At the ωB97M-V//ωB97X-D3(BJ) level, gaseous Ni(CO)3(CNMe) (name: tricarbonyl(methyl isocyanide)nickel) shows a C 2p contribution to the orbital occupied by the extra electron in the fragmented anion of 64 %, an O 2p contribution to the orbital occupied by the extra electron in the fragmented anion of 24 %, an excess-electron orbital weight outside the occupied shells of the isolated atoms (dissociated anion) of 12 % and an excess-electron orbital RMS radius, dissociated anion of 2.3 Å.